{"formula": "zirconium nickel silicide ZrNiSi", "sg": "I4/mmm, #139", "case": "(001) slab, 19.4-Å-thick slab", "xc": "rMS-RPBEl", "work function φ [eV]": 2.74}
{"formula": "barium cobalt rhodium germanide BaCoRhGe2", "sg": "I-4m2, #119", "case": "(100) slab, 8.1-Å-thick slab", "xc": "optPBE-vdW", "work function φ [eV]": 3.64}
{"formula": "Pd-Ag compound Pd5Ag4", "sg": "I4/mmm, #139", "case": "(100) slab, 8.4-Å-thick slab", "xc": "r2SCAN", "work function φ [eV]": 4.55}
{"formula": "nickel tin antimonide Ni3Sn2Sb2", "sg": "Cm, #8", "case": "(010) slab, 8.1-Å-thick slab", "xc": "r2SCAN+rVV10", "work function φ [eV]": 4.65}
{"formula": "Sc3Ta2NbC6", "case": "(010) film, about 14 Å thick ({11-20} on the underlying hexagonal axes), with Hf for the outermost Sc", "xc": "r2SCAN", "work function φ [eV]": 3.92}
{"formula": "Nb4GaGe", "sg": "P4/mcc", "case": "(101) surface, 8.0 Å film", "xc": "HSE06", "work function φ [eV]": 3.85}
{"formula": "holmium titanium germanide HoTiGe", "sg": "P4/nmm, #129", "case": "(001) slab, 7.6-Å-thick slab", "xc": "PBEsol", "work function φ [eV]": 2.81}
{"formula": "PtAl3", "sg": "Pnma", "case": "(010) surface, 11.5 Å film", "xc": "HSE12s", "work function φ [eV]": 3.84}
{"formula": "Ir-Ni compound Ir2Ni", "sg": "Immm, #71", "case": "(010) slab, 12.9-Å-thick slab", "xc": "optB88-vdW", "work function φ [eV]": 5.39}
{"formula": "barium silver germanide BaAg2Ge2", "sg": "I4/mmm, #139", "case": "(100) slab, 4.6-Å-thick slab", "xc": "HSE06", "work function φ [eV]": 3.32}
{"formula": "magnesium scandium nitride MgSc2N", "sg": "P63/mmc, #194", "case": "(10-10) slab, 8.3-Å-thick slab", "xc": "r2SCAN", "work function φ [eV]": 3.11}
{"formula": "niobium cobalt germanide NbCoGe", "sg": "Pnma, #62", "case": "(001) slab, 14.2-Å-thick slab", "xc": "HSE06", "work function φ [eV]": 3.91}